Calculated properties

Task: estimate the r2SCAN result for Ba4Ir6O19 [I23].
Answer: shear modulus 48 GPa and elastic modulus (E) 128 GPa

Task: estimate the r2SCAN+U result for F3HMn2 [#12].
Answer: shear modulus 27 GPa and elastic modulus (E) 73 GPa

Task: estimate the r2SCAN result for F3MgO3SnV [#29].
Answer: shear modulus 70 GPa and elastic modulus (E) 180 GPa

Task: estimate the r2SCAN result for delta-NW.
Answer: shear modulus 177 GPa and elastic modulus (E) 463 GPa
When NW (phase not stated) is measured, the Young's modulus is 390 GPa (single crystal).

Task: estimate the r2SCAN result for As2MgO6 [#162].
Answer: shear modulus 91 GPa and elastic modulus (E) 228 GPa

Task: estimate the r2SCAN result for Ag2LiS4Sb [#121].
Answer: shear modulus 12 GPa and elastic modulus (E) 33 GPa

Q: What does r2SCAN give for NaNbO2 [P63/mmc]?
A: The shear modulus is 112 GPa and the elastic modulus (E) is 273 GPa.

Task: estimate the r2SCAN result for O4PtTi [#65].
Answer: shear modulus 91 GPa and elastic modulus (E) 244 GPa